According to r2SCAN, trigonal V2C [No. 164] has a mean phonon frequency (V) of 283 cm-1 and a mean phonon frequency (C) of 650 cm-1.
According to r2SCAN, petedunnite (CaZnSi2O6) [C2/c] has a mean phonon frequency (Ca) of 212 cm-1, a mean phonon frequency (Zn) of 177 cm-1, a mean phonon frequency (Si) of 584 cm-1 and a mean phonon frequency (O) of 502 cm-1.
At the r2SCAN level, TaB2 [I41/amd] shows a mean phonon frequency (Ta) of 149 cm-1 and a mean phonon frequency (B) of 607 cm-1.
According to r2SCAN, cubic Nb3Sb [No. 223] has a mean phonon frequency (Nb) of 176 cm-1 and a mean phonon frequency (Sb) of 154 cm-1.
According to r2SCAN, tetragonal Mn2Au [No. 139] has a mean phonon frequency (Mn) of 179 cm-1 and a mean phonon frequency (Au) of 92 cm-1.
According to r2SCAN, monoclinic Li2MnSnS4 [No. 7] has a mean phonon frequency (Li) of 320 cm-1, a mean phonon frequency (Mn) of 161 cm-1, a mean phonon frequency (Sn) of 145 cm-1 and a mean phonon frequency (S) of 231 cm-1.
At the r2SCAN level, Sr2TiRuO6 [I4/m] shows a mean phonon frequency (Sr) of 123 cm-1, a mean phonon frequency (Ti) of 286 cm-1, a mean phonon frequency (Ru) of 268 cm-1 and a mean phonon frequency (O) of 396 cm-1.
At the r2SCAN+rVV10 level, Ag2CdGeTe3Se [Cm] shows a mean phonon frequency (Ag) of 80 cm-1, a mean phonon frequency (Cd) of 88 cm-1, a mean phonon frequency (Ge) of 178 cm-1, a mean phonon frequency (Te) of 108 cm-1 and a mean phonon frequency (Se) of 145 cm-1.